Calculated properties

α-quartz SiO2(0001) with 9.7 geminal silanols per nm², C atom (bonded to H, O and 2 C) of intact adsorbed AlMe2(OiPr), coverage 0.70 per nm² by r2SCAN ΔSCF on r2SCAN+rVV10 geometries (remark: its lab check passed, but had no case like this) => C 1s XPS peak position on a binding-energy scale zeroed at the adsorbate-free surface's vacuum level and calibrated with one measured line 291.57 eV
O-precovered Ru(0001) (0.25 ML, hcp sites, 2×2), C atom (in CH3; bonded to 3 H, and to 3 Ru of the surface) of reacted AlMe3 (split into C2H6Al (on O and Ru) and CH3 (on Ru)), adsorbate coverage of 0.99 per nm² by PBEsol ΔSCF on r2SCAN+rVV10 geometries (remark: its lab check passed, but had no case like this; other products may be lower) => EB(C 1s) (EF = 0, calibrated to one experimental line) 284.00 eV
pristine p(2×2)-reconstructed Si(100) with buckled dimers, C atom (bonded to H, N and 2 C; one of 2 alike) of intact adsorbed SiH3(NiPr2), adsorbate coverage of 0.85 per nm² by HSE06 ΔSCF on r2SCAN+rVV10 geometries (remark: its lab check passed, but had no case like this; at best metastable, as a reacted form is lower) => C 1s XPS peak position on a binding-energy scale zeroed at the adsorbate-free surface's vacuum level and calibrated with one measured line 291.18 eV
O(2×1)/Mo(110) with threefold-hollow adsorption at θ_O = 0.5, C atom (bonded to H, 2 C and Mg; C-C 1.41 to 1.42 Å, C-Mg 2.48 Å; one of 5 alike) of intact adsorbed MgCp2, adsorbate coverage of 0.89 per nm² by PBEsol ΔSCF on r2SCAN+rVV10 geometries (remark: its lab check passed, but had no case like this; partly dissociated, with a bond stretched by over 18%) => EB(C 1s) (EF = 0, calibrated to one experimental line) 283.81 eV